crystal; symmetry; functional; remark; energy of mixing from VO and VN in the Fm-3m structure [meV/atom]
tetragonal V2ON; P4/mmm; DFT (PBEsol); doubtful: it includes the strain energy of another functional's geometry; -16.32